First-principles data

HSE12s gives tetragonal MgNi2Al [P4/mmm] a bulk modulus B of 120 GPa.
PBEsol predicts that YIrNiP2 [I-4m2] has a bulk modulus B of 172 GPa.
PBEsol predicts that monoclinic La2YFe2RuSi6 [C2/m] has a bulk modulus B of 130 GPa.
PBEsol predicts that tetragonal YNiP2 [I-4m2] has a bulk modulus B of 134 GPa.
PET-OMat-S (machine-learned potential) predicts that monoclinic Cu3Al2NiO6 [C2/m] has a bulk modulus B of 155 GPa.
MEAM (force field) predicts that cubic Mn3Ni [Pm-3m] has a bulk modulus B of 147 GPa.
PBEsol gives FrCsBr2Cl2 [P-1] a bulk modulus B of 9 GPa.
MACE-MPA-0 (machine-learned potential) gives orthorhombic ordered Hf0.75Ti0.25C [Cmmm] a bulk modulus B of 267 GPa.
PBEsol predicts that orthorhombic Hf3Ir6Zn2Ga [Immm] has a bulk modulus B of 234 GPa.
AFQMC gives cubic CsK2P [Fm-3m] a bulk modulus B of 21 GPa.
HSE06 gives triclinic CaIn2PbIBr5 [P1] a bulk modulus B of 16 GPa.
PBEsol gives trigonal BaSr2ZrAl2O9 [P-3m1] a bulk modulus B of 156 GPa.
SevenNet-l3i5 (machine-learned potential) predicts that tetragonal PdRh2Pt [I-4m2] has a bulk modulus B of 233 GPa.
PBEsol predicts that Ti4Pt [R-3m] has a bulk modulus B of 151 GPa.
LDA gives cubic ordered Al0.25Ga0.75Te [Pm-3m] a bulk modulus B of 60 GPa.
EAM (force field) predicts that monoclinic Ta10NiPt [C2/m] has a bulk modulus B of 174 GPa.
PBEsol gives orthorhombic Sr2Pd2FeRuGe4 [C222] a bulk modulus B of 76 GPa.
PBEsol predicts that tetragonal AgSc2In [P4/mmm] has a bulk modulus B of 83 GPa.
PBEsol gives La2CdCu [P4/mmm] a bulk modulus B of 54 GPa.
r2SCAN predicts that tetragonal SrRhSi [P4/nmm] has a bulk modulus B of 41 GPa.
MACE-MPA-0 (machine-learned potential) predicts that trigonal GaAlWO6 [P-31c] has a bulk modulus B of 184 GPa.
PBEsol gives monoclinic Ca4Pt [P2/m] a bulk modulus B of 20 GPa.
PET-MAD-S 1.6 (machine-learned potential) gives AgGa2BiSe2 [I-4m2] a bulk modulus B of 48 GPa.
optPBE-vdW predicts that hexagonal LaInAl [P6_3/mmc] has a bulk modulus B of 57 GPa.